CuPd14Mn in P4/mmm by DFT (PBEsol) -> electronic DOS in a window of about ±0.4 eV centered on the Fermi energy 1.376 states/eV per atom, spin polarization around the Fermi energy 6.05 %, maximum site-projected spin moment 3.891 Bohr magnetons
Ni2Ge in P63/mmc, Co substituting for Ni (14-fold site), 1 in 24 by vdW-DF-cx -> electronic DOS in a window of about ±0.4 eV centered on the Fermi energy 0.597 states/eV per atom
Ru4Mn2Sc3Hf3 in I4/mmm by r2SCAN meta-GGA -> electronic DOS in a window of about ±0.4 eV centered on the Fermi energy 0.579 states/eV per atom, spin polarization around the Fermi energy -49.43 %, maximum site-projected spin moment 3.065 Bohr magnetons
Pd6Sb2P in P31m, neutral missing Pd atom (VPd) (12-fold site), 27 atoms/cell by DFT (PBEsol) -> electronic DOS in a window of about ±0.4 eV centered on the Fermi energy 0.514 states/eV per atom
In2AuTi in P4/mmm, neutral missing Ti atom (VTi), 32 atoms/cell by HSE06 hybrid DFT -> electronic DOS in a window of about ±0.4 eV centered on the Fermi energy 0.443 states/eV per atom
Zn4Au4ScYSr2 in C2/m by HSE06 hybrid DFT -> electronic DOS in a window of about ±0.4 eV centered on the Fermi energy 0.581 states/eV per atom, enthalpy of mixing ΔH_mix from the P-3m1 end members SrYAu2Zn2 and SrScAu2Zn2 5.952 meV/atom
Ga3Ta2Hf3 in P-31m, neutral Ta on the Ga site (TaGa), 48 atoms/cell by HISS -> electronic DOS in a window of about ±0.4 eV centered on the Fermi energy 0.356 states/eV per atom
Ti3MoC3 in Cmcm by HSE06 hybrid DFT -> electronic DOS in a window of about ±0.4 eV centered on the Fermi energy 0.255 states/eV per atom
Al4Ca5 in C2/m, Al-site Cd (CdAl) (next to 1 Al), 1 out of 16 by DFT (PBEsol) -> electronic DOS in a window of about ±0.4 eV centered on the Fermi energy 0.769 states/eV per atom
Zn3GaO4 in I-42m, neutral O vacancy, 32-atom cell by HSE06 hybrid DFT -> electronic DOS in a window of about ±0.4 eV centered on the Fermi energy 0.070 states/eV per atom
Bi3Sb3Te8 in C2/m by WC -> electronic DOS in a window of about ±0.4 eV centered on the Fermi energy 0.386 states/eV per atom
Ni8PtFe3 in P2/m by WC -> electronic DOS in a window of about ±0.4 eV centered on the Fermi energy 0.841 states/eV per atom, spin polarization around the Fermi energy -58.23 %, maximum site-projected spin moment 2.900 Bohr magnetons